Simulation summary

GeSi6 in #160, +2% biaxial strain in the (0001) plane, other dimensions held by GFN1-xTB (tight binding) => mean electron effective mass 0.38 electron masses
aluminum niobate in #115, at 20 GPa by DFT (PBE) (remark: doubtful) => mean electron effective mass 0.75 electron masses
CdSn2O3 in C2/m, +1.2% uniaxial strain along [010] by DFT (PBE) => mean electron effective mass 0.43 electron masses
Ge3Si3N8 in #44, +1.5% shear strain between [001] and [010] by PBE+D3 => mean electron effective mass 0.36 electron masses